Within r2SCAN+rVV10, In_6 supported on the 0.25 ML (2×2) phase of hcp-bound O on Ru(0001) (lowest flat-lying form) (remark: the slab's magnetism may be an artefact) is found to have a shortest In-In internuclear distance in the cluster of 3.13 Å, a d_min to surface O of 2.47 Å, a sum of the Bader charges of the cluster atoms of 2.14 e, a Σm_Hirshfeld over the cluster atoms (spin only) of 0.0 μB and a metal–support adhesion energy of the whole cluster, with the free cluster held in its adsorbed shape (positive if bound) of 12.07 eV.